First-principles data

* Cr₂Si (space group P-3m1): PET-OMat-S (machine-learned potential) elastic constant C44 52.90 GPa
* ZrTi₂NbSi₈ (space group Amm2): PET-OMAD-S (machine-learned potential) formation energy -0.66 eV/atom
* rock-salt cerium monotelluride, +1.5% biaxial strain parallel to (001), zero out-of-plane strain: DFT (PBEsol) net magnetic moment 0.49 μB/atom
* WMoS₂Se₂ (space group P3m1), (0001) plane strained biaxially by +3%: PBE+D3(BJ) lattice constant a 3.311 Å, lattice constant c 12.31 Å, density 7.133 g/cm³, mean distance to the nearest neighbour 2.470 Å, shortest distance from W to its first shell of neighbours 2.434 Å, longest distance from W to its first shell of neighbours 2.549 Å